MgTi2Rh3 (No. 123), neutral vacancy on the titanium sublattice (VTi), 24-atom cell, from the pure elements / DFT (PBEsol) / formation energy 2.50 eV